Task: estimate the ωB97X-D3(BJ) result for gaseous NbCl5(C2H4)⁻ (doublet, anion of: pentachloro(ethylene)niobium).
Answer: Nb partial atomic charge (Hirshfeld) 0.57 e, lowest Cl Hirshfeld atomic charge -0.35 e, Hirshfeld charge of the most positive chlorine atom -0.27 e, net Hirshfeld charge on the ethylene ligand -0.04 e, Hirshfeld spin density on Nb 0.77 and least positive Hirshfeld spin population of any chlorine atom 0.00